## B2 Mn1 Mo1 in I4_1md, no. 109
MACE-MPA-0 (machine-learned potential) results
Hill-averaged shear modulus GH: 168.6 GPa
Hill Young's modulus EH: 409.9 GPa
elastic modulus C11: 421.3 GPa
elastic modulus C12: 138.9 GPa
elastic modulus C13: 160.6 GPa
elastic modulus C33: 400.5 GPa

## Cd1 S1 Se1 Zn1 in P3m1, no. 156
CHGNet 0.3.0+D3(BJ) (machine-learned potential) results
Hill-averaged shear modulus GH: 14.07 GPa
Hill Young's modulus EH: 39.13 GPa
elastic modulus C11: 78.16 GPa
elastic modulus C12: 44.48 GPa
elastic modulus C13: 48.27 GPa
elastic modulus C33: 105.5 GPa

## Ti1 V1 W1 in Imma, no. 74
PET-OMat-S (machine-learned potential) results
Hill-averaged shear modulus GH: 42.26 GPa
Hill Young's modulus EH: 117.1 GPa
Poisson's ratio νH in the Hill approximation: 0.385
longitudinal sound velocity vl (polycrystalline): 4.825 km s⁻¹
polycrystalline transverse sound velocity: 2.086 km s⁻¹
Debye temperature ΘD from the average sound velocity: 277.8 K

## rocksalt caesium bromide in Fm-3m, no. 225
PET-MAD-S 1.6 (machine-learned potential) results
Hill-averaged shear modulus GH: 5.46 GPa
Hill Young's modulus EH: 13.96 GPa
E − E(CsCl-type): 8.38 meV atom⁻¹
Poisson's ratio νH in the Hill approximation: 0.279
longitudinal sound velocity vl (polycrystalline): 2.218 km s⁻¹
polycrystalline transverse sound velocity: 1.229 km s⁻¹
observed: CsBr (CsCl structure, Pm-3m): longitudinal speed of sound 2.464 km/s (polycrystal, derived from elastic constants and density, VRH average); CsBr (CsCl type, Pm-3m): shear modulus 8.9 GPa (single crystal, 286 K, Hill average of single-crystal constants, ultrasonic pulse), transverse speed of sound 1.413 km/s (single crystal, 286 K, Hill average of single-crystal constants, ultrasonic pulse); CsBr (Pm-3m): Young's modulus 22.3 GPa (polycrystal, 300 K, Hill average computed from single-crystal elastic constants), Poisson's ratio 0.266 (polycrystal, 293 K, Hill average computed from single-crystal elastic constants)

## Mg3Cu5O8 in Pm
MACE-MPA-0 (machine-learned potential) results
Hill-averaged shear modulus GH: 22.98 GPa
Hill Young's modulus EH: 64.79 GPa
Poisson's ratio νH in the Hill approximation: 0.410
longitudinal sound velocity vl (polycrystalline): 5.767 km s⁻¹
polycrystalline transverse sound velocity: 2.252 km s⁻¹
Debye temperature ΘD from the average sound velocity: 333.1 K

## Co1 Cu1 Pt2 in R3m, no. 160
EAM (force field) results
Hill-averaged shear modulus GH: 59.34 GPa
Hill Young's modulus EH: 161.4 GPa
elastic modulus C11: 299.1 GPa
elastic modulus C12: 163.4 GPa
elastic modulus C13: 132.3 GPa
elastic modulus C33: 284.0 GPa

## Ga3 P1 Sb2 in Imm2, no. 44
PET-OMat-S (machine-learned potential) results
Hill-averaged shear modulus GH: 33.12 GPa
Hill Young's modulus EH: 81.80 GPa
Poisson's ratio νH in the Hill approximation: 0.235
Vickers hardness predicted by an empirical model: 5.000 GPa
longitudinal sound velocity vl (polycrystalline): 4.363 km s⁻¹
polycrystalline transverse sound velocity: 2.568 km s⁻¹

## Cd1 S2 Zn1 in Pmc2_1, no. 26
Stillinger-Weber (force field) results
Hill-averaged shear modulus GH: 32.34 GPa
Hill Young's modulus EH: 84.17 GPa
Poisson's ratio νH in the Hill approximation: 0.301
longitudinal sound velocity vl (polycrystalline): 5.011 km s⁻¹
polycrystalline transverse sound velocity: 2.673 km s⁻¹
Debye temperature ΘD from the average sound velocity: 316.4 K

## wurtzite cadmium(II) oxide in P6_3mc, no. 186
MACE-MPA-0+D3(BJ) (machine-learned potential) results
Hill-averaged shear modulus GH: 15.60 GPa
Hill Young's modulus EH: 44.41 GPa
elastic modulus C11: 129.8 GPa
elastic modulus C12: 99.82 GPa
elastic modulus C13: 84.78 GPa
elastic modulus C33: 96.36 GPa

## C1 F1 La1 Pr1 in R3m, no. 160
SevenNet-l3i5 (machine-learned potential) results
Hill-averaged shear modulus GH: 21.19 GPa
Hill Young's modulus EH: 58.04 GPa
elastic modulus C11: 132.8 GPa
elastic modulus C12: 58.56 GPa
elastic modulus C13: 49.32 GPa
elastic modulus C33: 98.89 GPa

## As1 Ca1 Hg1 I1 in Pmm2, no. 25
DFT (PBEsol) results
Hill-averaged shear modulus GH: 4.35 GPa
Hill Young's modulus EH: 12.13 GPa

## S3 Sb4 Te3 in C2/m, no. 12
SevenNet-0+D3(BJ) (machine-learned potential) results
Hill-averaged shear modulus GH: 10.99 GPa
Hill Young's modulus EH: 29.73 GPa